First-principles data

Compound	System	Method	B–Cl separation for the bond created by the reaction [Å]	Bond order (Mayer) of the B–Cl bond formed on going from reactants to products
transition state for the gas-phase ligand-exchange reaction SnCl2 + BBr3 → SnBrCl + BBr2Cl	singlet PES, step 1/2	ωB97X-D3(BJ)	2.66	0.26